[PET-OMat-S (machine-learned potential)] GaAlSb2 [P3m1]: wavenumber of the lowest-lying optical phonon at the Brillouin zone centre (negative if imaginary) = 45.82 cm⁻¹
[LDA] CaPd2As2 [I4/mmm], -4.5% biaxial strain in the (001) plane: wavenumber of the lowest-lying optical phonon at the Brillouin zone centre (negative if imaginary) = 64.48 cm⁻¹